Compound  System  Functional  Ionization energy [eV]
2H-SiC  (10-10) facet, 10.7 Å film, hydrogen-capped  HSE06@PBE  5.55